DFT results

Compound & Case & Method & Remark & Isotropic N-14 hyperfine coupling of the atom with the most spin (charge state +1) [MHz] \\
\hline
O vacancy next to 2 substitutional N on 2 neighboring O sites, near the interface of amorphous SiO₂ on amorphous InGaZnO₄ & within non-crystalline InGaZnO₄, 0.7 Å from interface no. 2 & DFT-HSE06 & one site in one model; its depth differs with its charge; this method missed its lab check & 29.0 \\